{"formula": "ZrGeTeSe3", "sg": "Cmc21", "case": "at 300 K", "xc": "r2SCAN+rVV10", "50% quantile of the κ_L-weighted phonon frequency distribution [1/cm]": 38, "90% quantile of the κ_L-weighted phonon frequency distribution [1/cm]": 87}